| Formula | Symmetry | Method | Average distance from Ba to its 9 nearest neighbors [Å] | Average distance from Sr to its 9 nearest neighbors [Å] |
|---|---|---|---|---|
| monoclinic BaSr3I4Br4 | Pm, No. 6 | DFT (r2SCAN) | 3.485 | 3.418 |